Simulation summary

With r²SCAN+rVV10, we obtain for melt-quenched amorphous Ge₄₃Ag₁₉Te₃₈ (remark: a learned potential made the glass; this method failed its lab check; its conductivities tend to be low) a 100 K thermal conductivity by the Allen-Feldman (AF) method of 0.173 W/m·K, a 150 K thermal conductivity by the Allen-Feldman (AF) method of 0.181 W/m·K, a 200 K thermal conductivity by the Allen-Feldman (AF) method of 0.185 W/m·K, a 250 K thermal conductivity by the Allen-Feldman (AF) method of 0.186 W/m·K, a 400 K thermal conductivity by the Allen-Feldman (AF) method of 0.188 W/m·K and a 500 K thermal conductivity by the Allen-Feldman (AF) method of 0.189 W/m·K. Calculations on melt-quenched amorphous Si₁₉In₁₄As₇Se₆₀ with r²SCAN+rVV10 (remark: a learned potential made the glass) yield an ion-clamped dielectric constant of 5.97 and a relative permittivity εr (static) of 10.3. Calculations on melt-quenched amorphous 72HfO₂-17ZrO₂-11TiO₂ (mol%) with r²SCAN with HSE06's shift (remark: a learned potential made the glass) yield a calculated optical band gap (Tauc) of 4.466 eV and an index of refraction at 633 nm of 2.135. Calculations on amorphous Si80Mg20 oxide with r²SCAN+rVV10 (remark: a learned potential made the glass) yield a phonon heat capacity Cv(500 K) in the harmonic approximation of 0.988 J/(g K) and a phonon heat capacity Cv(600 K) in the harmonic approximation of 1.05 J/(g K).